DFT results

β-zirconium molybdate, -2.25% axial strain in the [001] direction by DFT (r2SCAN) => static k value 13
monoclinic BaCdB2O5 in C2, No. 5, at the lattice parameters of BaMgB2O5 by DFT (r2SCAN) => static k value 9